bixbyite In2O3 [Ia-3], F on O's site next to a vacancy of In, charge -1, spin 1/2, on the In site with 6 O at a mean 2.19 Å, about C1 symmetry, nucleus: O with 3 In at 2.17 to 2.28 Å, with the most spin by r2SCAN on HSE06 geometries (remark: this charge is never the stable one; in a test radical the isotropic part was over 25% off the all-electron value) -> ¹⁷O isotropic hyperfine coupling constant -96.5 MHz, ¹⁷O axial hyperfine parameter b with A∥ = a + 2b -119 MHz
wurtzite zinc monoxide, hydrogen in an interstitial position neighboring an oxygen vacancy (H_i–V_O), net spin 0 μB at charge +3 and 1 μB at charge +2, in a metastable form at charge +3 by HISS (remark: one charge is never the lowest (negative U); the pair isn't bound at some charges; one vibration describes it poorly; from an extrapolated curve; such barriers missed their lab check, and real ones can be far lower) -> electron capture barrier Eb (classical, CCD, initial charge state q = +3) 0.04 eV, Marcus barrier for electron capture in charge state +3 0.02 eV, hole capture barrier from Marcus theory (initial charge state +2) 0.07 eV
low-density a-InGaZnO4 (ρ = 5.24 g/cm³), Ga atom (neighbours O at 1.84, 1.86, 1.87 and 1.89 Å; nearest metal Ga at 3.07 Å; 6.39 Å from the defect) at an O vacancy holding one H (charge 0; as H on metal; the missing O was bonded to 1 In and 2 Zn; nearest metals Zn at 1.9 Å, In at 2.4 Å, Zn at 2.9 Å, Ga at 3.1 Å and Ga at 3.4 Å) by HSE06 on r2SCAN geometries (remark: a learned potential made the glass; the structure isn't a minimum in HSE06; this form is never the stable one in HSE06) -> s-orbital spin population in the atom's PAW sphere 0.002 electrons, l = 1 projected spin population in the atom's PAW augmentation sphere 0.001 electrons, d component of the site-projected spin magnetisation (PAW sphere) 0.001 electrons
the gas-phase dissociative ionization e⁻ + CF2ClI → CFClI⁺ + F + 2 e⁻ by PBE0-D3(BJ)//ωB97X-D3(BJ) -> thermochemical reaction threshold ΔE(0 K) 12.58 eV